[DLPNO-CCSD(T)/CBS//B3LYP-D4 plus ωB97M-V/SMD solvation] the aqueous cleavage of the Hf-N bond of HfF3-NH2 (a cluster model of the oxidised surface of a nitride of Hf) by HF2⁻, 3 further explicit waters, etchant at 1 mol/L, a path on which the metal first binds the new group (remark: this method missed its lab check; includes the metal's uptake of water; the metal may hold too few waters): Gibbs energy of the reactant complex relative to the separated reactants (25 °C) = -154.1 kJ/mol, Gibbs energy of the first transition state relative to the separated reactants (Hf-F forms and H transfer, 25 °C) = -122.8 kJ/mol, Gibbs energy of the first intermediate relative to the separated reactants (with the bond whole and a new group other than water on the metal, 25 °C) = -189.9 kJ/mol, Gibbs energy of the second transition state relative to the separated reactants (Hf-F forms, 25 °C) = -164.2 kJ/mol, Gibbs energy of the second intermediate relative to the separated reactants (with the bond whole and a new group other than water on the metal, 25 °C) = -234.0 kJ/mol, Gibbs energy of the third transition state relative to the separated reactants (Hf-N breaks, 25 °C) = -181.2 kJ/mol